First-principles data

CrB-type CaSi (space group Cmcm, orthorhombic)
functional: revPBE
DOS within ~0.2 eV of EF: 0.442 states/eV per atom